According to DFT (r2SCAN), an added W atom in Ti2N (P42/mnm) (having taken the site of one Ti, which it pushed off) has a μ(W) of 0 μ_B, a relaxation volume ΔV_rel of 11.1 Å3 and a shortest W-N interatomic distance of 2.05 Å.